Computed values

We ran r2SCAN+rVV10 on a substrate-free Hf$_{0.5}$Zr$_{0.5}$O$_{2}$ film with a thickness of 8 cation layers, cut parallel to the (110) plane of the polar Pca21 crystal (P ∥ c, alternating Hf/Zr planes, ε$_{biaxial}$ = +1.5%, clean) (remark: not checked against measurements) and found that its average cation Bader charge in cation layer 1 from the surface (averaged over both surfaces) is 2.59 e, its average cation Bader charge in cation layer 2 from the surface (averaged over both surfaces) is 2.66 e, its average cation Bader charge in cation layer 3 from the surface (averaged over both surfaces) is 2.67 e and its average cation Bader charge in cation layer 4 from the surface (averaged over both surfaces) is 2.67 e.
We ran r2SCAN+rVV10 on a freestanding (101)-oriented tetragonal HfO$_{2}$ (P42/nmc) thin film with a thickness of 5 cation layers (hkl in the 3.6 × 3.6 × 5.2 Å cell setting, 3 NH$_{3}$/45 Å² adsorbed on each face) (remark: not checked against measurements; it may have no barrier to the lower form; only metastable) and found that its average cation Bader charge in cation layer 1 from the surface (averaged over both surfaces) is 2.64 e, its average cation Bader charge in cation layer 2 from the surface (averaged over both surfaces) is 2.66 e and its average cation Bader charge in cation layer 3 from the surface (averaged over both surfaces) is 2.67 e.